Simulation summary

Be₃MnAu₃Hg in No. 146 (biaxially strained by +3% in the (0001) plane) was studied in GGA-PBE, where its net magnetization equals 0.00 μ_B/atom.
Within GGA-PBE, rhodochrosite (MnCO3) in R-3c (-3% biaxial strain in the (0001) plane) is found to have a net magnetization of 0.00 μ_B/atom.
CuCr2O3 in C2/m was studied in r²SCAN, where its net magnetization equals 0.16 μ_B/atom.
Within WC, CoNiAl in No. 156 is found to have a net magnetization of 0.39 μ_B/atom.
hexagonal MnNiGe in P63/mmc (+3% uniaxial strain along [1-100]) was studied in GGA-PBEsol, where its net magnetization equals 0.99 μ_B/atom.
Within PBE+U, MgFeAs₂O₇ in No. 5 is found to have a net magnetization of 0.36 μ_B/atom.
RuAg₄ in No. 2 was studied in GGA-PBEsol (remark: not the ground state), where its net magnetization equals 0.00 μ_B/atom.
Within GGA-PBE, Fe₂CoNi in No. 47 (+3% (100) biaxial strain, out-of-plane dimension fixed) is found to have a net magnetization of 1.85 μ_B/atom.
Within HSE, VPtS4 in P2/m is found to have a net magnetization of 0.17 μ_B/atom.
Mn₂CoNi in No. 47 (at a pressure of 12 GPa) was studied in GGA-PBEsol, where its net magnetization equals 0.00 μ_B/atom.
Within DFT-LDA, RuCoNi₃Al₅ in No. 38 (uniaxial strain ∥ [010]: -3%) is found to have a net magnetization of 0.00 μ_B/atom.
Co (cobalt) in No. 225 was studied in PBE+SOC, where its net magnetization equals 1.63 μ_B/atom. When it is measured, the saturation moment per atom is 1.7 μB (fcc, approximate value).
Within WC, an atomically thin sheet of CoNiBr₄ (+1.5% in-plane biaxial strain) is found to have a net magnetization of 0.83 μ_B/atom.
Within WC, MnFeCoNi₉ in No. 38 is found to have a net magnetization of 1.14 μ_B/atom.
An atomically thin sheet of FeInO₂Cl₂ was studied in GGA-PBE, where its net magnetization equals 0.83 μ_B/atom.
Within GGA-PBE, NbNiAl₂ in No. 119 (in the unit cell of NbRuAl₂) is found to have a net magnetization of 0.00 μ_B/atom.
CrVS4 in P-6m2 was studied in PBE+D3(BJ), where its net magnetization equals 0.11 μ_B/atom.
Within r²SCAN, InFeO₃ in No. 63 is found to have a net magnetization of 0.00 μ_B/atom.
rutile-type chromium dioxide (biaxially strained by -1.6% in the (110) plane) was studied in GGA-PBEsol, where its net magnetization equals 0.67 μ_B/atom. In experiments on unstrained CrO2 (tetragonal, P42/mnm), the saturation moment per atom is 0.667 μB (low temperature).
Dy₂IrNi in No. 225 (uniaxial strain ∥ [001]: +0.5%) was studied in GGA-PBEsol, where its net magnetization equals 2.41 μ_B/atom.
MnFeCo6 in P4/mmm was studied in GGA-PBEsol (remark: doubtful), where its net magnetization equals 0.92 μ_B/atom.
Within PBE+U, Ba₂SrV₂O₈ in No. 160 is found to have a net magnetization of 0.00 μ_B/atom.
Within GGA-PBEsol, LaPrZn₆Si₄ in No. 191 (biaxially strained by -2.4% in the (0001) plane) is found to have a net magnetization of 0.20 μ_B/atom.
FePd in R-3m (-2% biaxial strain in the (0001) plane) was studied in DFT-LDA, where its net magnetization equals 1.53 μ_B/atom. When unstrained FePd (disordered fcc, Fm-3m) is measured, the saturation moment per atom is 1.5 μB (298 K, atomically disordered).
Within GGA-PBE, Fe7Ge4 in P-6m2 (-0.5% biaxial strain in the (11-20) plane) is found to have a net magnetization of 1.17 μ_B/atom.
RbCsCuBr₄ in No. 119 was studied in revPBE (remark: doubtful: the run may have ended in a false, metastable or unconverged electronic or spin state), where its net magnetization equals 0.00 μ_B/atom.
Within PBE+U, Ag2InCrF7 in Imma is found to have a net magnetization of 0.36 μ_B/atom.
Within GGA-PBE, HfMn₆Sn₆ in No. 191 (biaxially strained by +1.5% in the (0001) plane) is found to have a net magnetization of 1.02 μ_B/atom.
SrEuRu₄Al₆ in No. 191 was studied in GGA-PBEsol, where its net magnetization equals 0.63 μ_B/atom.
Within GGA-PBEsol, Ru₃Co₆Ag₅ in No. 156 (in the unit cell of Ru₃Co₆Cu₅) (remark: doubtful) is found to have a net magnetization of 0.36 μ_B/atom.
Within GGA-PBEsol, MoCoNi in No. 107 is found to have a net magnetization of 0.38 μ_B/atom.
MnFe₄Pd₁₁ in No. 8 was studied in r²SCAN, where its net magnetization equals 1.28 μ_B/atom.